Computed values

Zn8Ge8Te8SO47 (P1, triclinic) | r²SCANh | theoretical band gap including spin-orbit coupling: 2.62 eV | density: 6.16 g/cm3 | E_hull (compound itself excluded from the hull): 103 meV/atom